DFT results

GFN1-xTB (tight binding) gives a sheet of WMoSe4 (+2.4% uniaxial strain along a shortest lattice vector, other dimensions held) a min. optical phonon freq. at Γ (imag. as negative) of 85.11 cm^-1.

PW91 predicts that Al3 Co4 Fe1 (#123) (+2% (100) biaxial strain) has a density of electronic states g(E) within roughly 0.2 eV on either side of the Fermi level of 0.356 states/eV per atom, a DOS spin polarization near E<sub>F</sub> of 44.94 % and a largest atomic spin magnetic moment of 2.825 μ_B.

LDA gives Cl2 In1 P2 V1 (#6) a largest atomic spin magnetic moment of 1.625 μ_B.

PET-OMat-S (machine-learned potential) predicts that ordered Ga<sub>0.5</sub>Al<sub>0.5</sub>N (#156) (-1.5% (0001) biaxial strain) has a volume per atom of 11 A^3/atom.

GGA-PBEsol gives ordered CuTa<sub>0.5</sub>Nb<sub>0.5</sub>O<sub>3</sub> (#146) (at 6 GPa) a volume per atom of 11 A^3/atom.

GGA-PBEsol gives Bi1 Fe2 O6 Sc1 (#146) (remark: doubtful: it includes the strain energy of another functional's geometry) an E<sub>f</sub> of -1.9 eV per atom.

LDA predicts that ordered Ge<sub>0.5</sub>Si<sub>0.5</sub>SSe (#5) (under uniaxial strain of +1% in the [001] direction, other dimensions fixed) has an ε<sub>s</sub> of 10.

SevenNet-l3i5 (machine-learned potential) predicts that ordered Mg<sub>0.8</sub>Cd<sub>0.2</sub>O (#139) has a min. optical phonon freq. at Γ (imag. as negative) of 96.09 cm^-1.